DFT results

## GdKTe2 (space group #166)
r²SCAN+rVV10 shifted to the HSE06 gap results
refractive index at long wavelengths: 2.51
electronic permittivity: 6.32
refractive index at 589 nm: 2.87
birefringence at long wavelengths: 0.186
birefringence at 589 nm: 0.395
onset of direct absorption at 1 per μm: 2.33 eV

## Bi2MnSe4 (manganese bismuth selenide) (space group #227)
r²SCAN+rVV10 shifted to the HSE06 gap results
refractive index at long wavelengths: 3.33
electronic permittivity: 11.1
refractive index at 589 nm: 4.12
onset of direct absorption at 1 per μm: 2.25 eV
theoretical onset above band gap: 0.47 eV
onset of direct absorption at 10 per μm: 2.43 eV

## Gd2O7W2 (space group #88)
r²SCAN+U shifted to the HSE06 gap results
refractive index at long wavelengths: 2.38
electronic permittivity: 5.68
refractive index at 589 nm: 2.09
birefringence at long wavelengths: 0.004
birefringence at 589 nm: 0.100
onset of direct absorption at 1 per μm: 1.19 eV

## AgK2O2Rb (space group #58)
r²SCAN shifted to the HSE06 gap results
refractive index at long wavelengths: 1.80
electronic permittivity: 3.25
refractive index at 589 nm: 1.87
birefringence at long wavelengths: 0.063
birefringence at 589 nm: 0.075
Abbe number: 15